| Formula | Space group | System | Method | Result |
|---|---|---|---|---|
| MgHg₄Te₅ | I4̄m2, no. 119 | sodium at the mercury position | the study of a defect (r2SCAN, against HSE06's band edges) | defect's formation energy in mid-gap, under the growth that favours it 0.70 eV |
| Tl₂HgTe₂ | Pbam, no. 55 | - | HSE06 | theoretical least direct gap 0.81 eV |